Simulation summary

DFT (PBEsol) gives Cs2InBiCl6 [P4/mmm, No. 123] (remark: doubtful) a density of states within about 0.2 eV of the Fermi level of 0.165 states/eV per atom.
PET-OMat-S (machine-learned potential) gives MgLa2Ge2 [P4/mbm, No. 127] (-3% uniaxial strain along [110]) a volume of 25.7 Å³/atom.
PET-MAD-S 1.6 (machine-learned potential) predicts that MgZn2O3 [P3m1, No. 156] (+2.4% biaxial strain in the (0001) plane) has an energy relative to the unstrained cell of 8.494 meV/atom and a mean in-plane stress, positive in tension of 4.576 GPa.
r2SCAN meta-GGA predicts that CsNiRhF6 [Imma, No. 74] has a magnetic moment of 0.00 μB/atom.
MACE-MPA-0+D3(BJ) (machine-learned potential) predicts that SnPtS2Se2 [Pm, No. 6] (+2.4% uniaxial strain along [010]) has a volume of 21.8 Å³/atom.
DFT (PBEsol) gives a 2D sheet of BiVBr6 (+3% uniaxial strain along a shortest lattice vector) (remark: doubtful: the gap is so narrow that the bands may be crossed or inverted) a computed band gap of 0.09 eV.
SevenNet-0 (machine-learned potential) gives Al4TaC4 [P-3m1, No. 164] a volume of 11.6 Å³/atom.
revTPSS gives WC-type zirconium monotelluride an energy relative to the Pnma structure of -43.07 meV/atom.